When C at an interstitial site near the interface between (1-100)-oriented 4H-SiC and its SiO2 overlayer (0.6 Å inside amorphous SiO2 from interface 2, 1×C + 1×O bonding in charge state +2, 1×C + 2×Si in charge state -2) is calculated with r²SCAN (remark: one site in one model; the same calculation in HSE06 missed its lab check), the ε(+2/+1) − E_VBM, 4H-SiC is 0.01 eV, the ε(+1/0) − E_VBM, 4H-SiC is 1.23 eV and the ε(0/-1) − E_VBM, 4H-SiC is 2.46 eV.